Crystal; Symmetry; Functional; Result; experimental value
Pd3AuSn; C2/c; r²SCAN; "electrons per atom (filled shells, Pd 4d) 9.4; band centre from the Fermi level (filled shells, Pd 4d) -2.79 eV; electrons per atom (filled shells, Au 5d) 9.7; band centre from the Fermi level (filled shells, Au 5d) -4.58 eV; electrons per atom (filled shells, Sn 5s) 1.4; band centre from the Fermi level (filled shells, Sn 5s) -8.16 eV"; -
Sr2AgBiS4; P2/m; r²SCAN + SOC; "valence spin splitting 0.00 meV; valence spin splitting coefficient α 0.00 eV Å; conduction spin splitting 0.00 meV; conduction spin splitting coefficient α 0.00 eV Å"; -
Ag3TaSe3S; R3m; r²SCAN+rVV10; bulk modulus 24 GPa; -
ilmenite-type NaNbO3; R-3; r²SCAN; "gap slope with pressure 10.3 meV/GPa; calculated gap slope with log volume -0.80 eV; calculated least direct gap slope with log volume -0.73 eV; hydrostatic bulk modulus 77.9 GPa"; NaNbO3 (Pbcm): bulk modulus = 157.5 GPa (298 K)
KReH2Cl8; P-1; HSE; calculated band gap 1.25 eV; -
Cu2FeAlO4; P-3m1; HSE; calculated least direct gap 1.88 eV; -
Y2NiRh4B4; Fmmm; r²SCAN; "field gradient Vzz (Y) -8.78 ×10²¹ V/m²; field gradient's asymmetry (Y) 0.80; field gradient Vzz (Ni) 0.69 ×10²¹ V/m²; field gradient's asymmetry (Ni) 0.00; quadrupole coupling size (Ni) 2.68 MHz; highest NQR line (Ni) 1.34 MHz"; -
Gd2HfN3; P-3m1; r²SCAN; "states at the Fermi level per eV per atom of its element (Gd 5d) 0.25; states at the Fermi level per eV per atom of its element (Gd 4f) 0.034; states at the Fermi level per eV per atom of its element (Hf 5d) 0.30; states at the Fermi level per eV per atom of its element (N 2p) 0.058"; -